Calculations on Cu$_8$P [I4/mmm] with r2SCAN yield a computed band gap of 0.00 eV.
With PBEsol, we obtain for ordered BaZnSe$_{0.5}$S$_{1.5}$ [Pm] a mean distance from Se to its 2 nearest neighbours of 2.483 Å and a mean distance from S to its 2 nearest neighbours of 2.359 Å.
With HSE06, we obtain for La$_3$BiSe$_2$(10-10) surface [P-3m1] (11.4 Å slab) (remark: doubtful: it includes the strain energy of another functional's geometry) a surface energy of 0.93 J/m².
Calculations on CaPd$_2$GeSi(100) surface [I4mm] (4.2 Å slab) with HSE06 yield a computed band gap of 0.00 eV.
Calculations on a neutral C vacancy (site 3 of 3) in TaNbCN [P3m1] (48-atom cell) with r2SCAN+SOC yield a density of states within about 0.4 eV of the Fermi level of 0.365 states/eV per atom.
Calculations on a neutral zinc interstitial (Zn$_{i}$) in ordered Cd$_{0.625}$Zn$_{0.375}$Se [P3m1] (48-atom cell, chemical potentials of the pure elements) with SevenNet-l3i5 (machine-learned potential) yield a formation energy of 1.28 eV.
Calculations on the neutral aluminum vacancy (V$_{Al}$) (6-fold site) in Al$_2$O$_3$ [P6$_3$/mmc] (40 atoms per supercell) with LDA yield a net spin moment of the cell of 2.997 μB and a largest spin moment on one atom of 0.369 μB.
Calculations on an arsenic substitutional on bismuth (As$_{Bi}$) in Bi$_2$OS$_2$ [Ibam] (sublattice concentration 1/12) with r2SCAN+rVV10 yield a substitution energy of 0.57 eV.
With PET-MAD-S 1.6 (machine-learned potential), we obtain for the (100) surface of FrPbBi [Imm2] (10.3 Å film) a surface energy of 0.17 J/m².
Calculations on SrZnSi [P6$_3$/mmc] with r2SCAN+D3(BJ) yield a density of states within about 0.2 eV of the Fermi level of 0.172 states/eV per atom.
With PBEsol, we obtain for a fluorine substitutional on oxygen (F$_{O}$) (next to 6 Ba) in Ba$_3$NiO$_4$ [R-3c] (sublattice concentration 1/16) (remark: doubtful) a computed widest gap near the Fermi level of 0.878 eV.
With SOGGA, we obtain for Sr$_2$AuCu(100) surface [P2$_1$/m] (11.5 Å slab) (remark: doubtful: it includes the strain energy of another functional's geometry) a surface energy of 0.61 J/m².
With rev-vdW-DF2, we obtain for a titanium substitutional on hafnium (Ti$_{Hf}$) (13-fold site) in Hf$_4$RhZn [P4/mmm] (sublattice concentration 1/16) a density of states within about 0.4 eV of the Fermi level of 0.652 states/eV per atom.
Calculations on Al5PSb4 [I-4] with LDA yield a computed band gap of 1.13 eV.
Calculations on a tungsten dopant on a molybdenum site (W_Mo) in cubic FeMoO₄ (iron molybdenum oxide) [F4̄3m] (1 out of 4) with r2SCAN (remark: doubtful: the run may have ended in a false, metastable or unconverged electronic or spin state) yield a density of states within about 0.4 eV of the Fermi level of 0.348 states/eV per atom and a spin polarisation near the Fermi level of -100 %.
With HSE06, we obtain for Cs$_5$HF$_4$(110) surface [I4/m] (6.7 Å slab) a distance between the film's outermost nuclei of 5.365 Å and a shortest distance between two atoms of 2.785 Å.
With r2SCAN, we obtain for a tantalum substitutional on zirconium (Ta$_{Zr}$) in Zr$_3$Mo$_3$N$_4$ [R32] (sublattice concentration 1/12) a density of states within about 0.4 eV of the Fermi level of 0.493 states/eV per atom.
With PBEsol, we obtain for SrNiH$_6$(11-20) surface [R-3m] (4.7 Å slab) an electron affinity of 2.96 eV.
Calculations on Sc$_6$FeZn$_5$(001) surface [Immm] (6.9 Å slab) with HSE06 yield a work function of 3.84 eV.
With PBEsol, we obtain for a tin substitutional on hafnium (Sn$_{Hf}$) in ScHfN$_2$ [P4/mmm] (sublattice concentration 1/8) a density of states within about 0.4 eV of the Fermi level of 0.253 states/eV per atom.
With r2SCAN, we obtain for Sr5CaSe6 [P-62m] a mean electron effective mass of 0.54 electron masses.
With r2SCAN, we obtain for a neutral tellurium interstitial (Te$_{i}$) in Y$_8$As$_3$Te$_4$Se [R-3m] (32 atoms per supercell) a density of states within about 0.4 eV of the Fermi level of 0.318 states/eV per atom.
Calculations on a film with its surfaces parallel to the (110) planes of YScPd$_2$ (thickness t ≈ 7 Å) with WC yield a work function of 3.02 eV.
With SG4, we obtain for As4Te3 [C2/m] a volume of 24.4 Å³ per atom.
Calculations on a nickel substitutional on aluminum (Ni$_{Al}$) (5-fold site) in La$_2$Ag$_2$Al$_3$ [C2/m] (sublattice concentration 1/12) with LDA yield a density of states within about 0.4 eV of the Fermi level of 0.633 states/eV per atom.
With r2SCAN, we obtain for ordered RbTe$_{0.5}$Se$_{0.5}$S$_2$ [P1] a mean electronic relative permittivity of 6.556 and a long-wavelength refractive index (mean over directions) of 2.561.
With r2SCAN+D3(BJ), we obtain for a tellurium substitutional on selenium (Te$_{Se}$) in ordered W$_{0.75}$Mo$_{0.25}$S$_{1.5}$Se$_{0.5}$ [Imm2] (sublattice concentration 1/4) a lattice constant a of 3.213 Å, a lattice constant b of 25.57 Å, a lattice constant c of 5.553 Å, a mean distance from the doped site to its 3 nearest neighbours of 2.699 Å and a change in volume per atom of 2.018 %.
With MACE-MPA-0 (machine-learned potential), we obtain for ordered Hf$_{0.25}$Ti$_{0.75}$S$_2$ [R-3m] a shear modulus (Hill average) of 27.02 GPa, a Young's modulus (Hill average) of 68.25 GPa, a highest zone-centre vibration of the computed cell of 349.0 cm⁻¹, a Poisson's ratio (Hill average) of 0.263, a longitudinal speed of sound in a polycrystal of 4.681 km/s and a transverse speed of sound in a polycrystal of 2.655 km/s.
With optPBE-vdW, we obtain for TaMoS$_4$ [Pmma] a volume of 19.6 Å³ per atom.
Calculations on a neutral Tl vacancy in NaLa2TlTe4 [P2/m] (32-atom cell, from the pure elements) with optB88-vdW (remark: doubtful: it includes the strain energy of another functional's geometry) yield a formation energy of 1.51 eV.
Calculations on ordered Sc$_{0.75}$In$_{0.25}$N [Pmmn] with HSE06 yield a computed smallest direct gap of 1.687 eV.
Calculations on Zn substituting for In in a sheet of InGaTe2 (1 in 9) with r2SCAN+rVV10 (remark: doubtful: the moment doesn't fit the electron count, so bands are partly filled on this k-mesh) yield a net spin moment of the cell of 0.504 μB and a largest spin moment on one atom of 0.049 μB.